Calculations on the (Ga_Si + O_i) complex in 4H-SiC (space group P63mc, no. 186) (4H polytype, charge 0, spin 1/2, on the quasi-cubic site of Si, about Cs symmetry, nucleus: C with 3 Si at 1.86 to 1.88 Å and 1 Ga at 1.96 Å, 3.11 Å from the atom with the most spin) with DD-PBE0 on HSE06 geometries yield an A_iso(¹³C) of 27.8 MHz, a dipolar ¹³C hyperfine coupling constant T (A∥ = a_iso + 2T) of 5.00 MHz and an integrated spin magnetization in the atom's Voronoi volume of 0.049 electrons.

With r2SCAN on HSE06 geometries, we obtain for the (Be_C + Ge_C) complex in cubic C (space group Fd-3m, no. 227) (charge -1, spin 1/2, about C3v symmetry, nucleus: C with 4 C at 1.53 to 1.56 Å, 3.77 Å from the atom with the most spin, mean of 3 alike) (remark: in a test radical the isotropic part was over 25% off the all-electron value) an A_iso(¹³C) of 19.7 MHz and a dipolar ¹³C hyperfine coupling constant T (A∥ = a_iso + 2T) of 3.07 MHz.

With DD-PBE0 on HSE06 geometries, we obtain for the (C_O + Ta_Zr) complex in monoclinic ZrO2 (charge 0, spin 1/2, on the O site with 4 Zr at a mean 2.21 Å, about C1 symmetry, nucleus: C with 1 Ta at 2.04 Å and 3 Zr at 2.25 to 2.35 Å, part of the defect and with the most spin) (remark: this charge is never the stable one) an A_iso(¹³C) of 27.9 MHz, a dipolar ¹³C hyperfine coupling constant T (A∥ = a_iso + 2T) of 57.0 MHz and an integrated spin magnetization in the atom's Voronoi volume of 0.684 electrons.

Calculations on the (C_O + Fe_Ga) complex in beta-Ga2O3 (charge +1, spin 2, on the Ga site with 6 O at a mean 2.00 Å and the O site with 3 Ga at a mean 1.87 Å, about Cs symmetry, nucleus: C with 1 O at 1.44 Å, 2 Ga at 1.99 Å and 1 Fe at 2.09 Å, part of the defect, 2.09 Å from the atom with the most spin) with PBEsol on HSE06 geometries (remark: may be spin-contaminated) yield an A_iso(¹³C) of -8.70 MHz, a dipolar ¹³C hyperfine coupling constant T (A∥ = a_iso + 2T) of -4.31 MHz and an integrated spin magnetization in the atom's Voronoi volume of -0.142 electrons.

With DD-PBE0 on HSE06 geometries, we obtain for the (C_O + Zn_Al) complex in corundum (Al2O3) (charge -1, spin 1, about C1 symmetry, nucleus: C with 3 Al at 1.91 to 2.07 Å and 1 Zn at 2.14 Å, part of the defect and with the most spin) an A_iso(¹³C) of 23.3 MHz, a dipolar ¹³C hyperfine coupling constant T (A∥ = a_iso + 2T) of -34.5 MHz and an integrated spin magnetization in the atom's Voronoi volume of 1.433 electrons.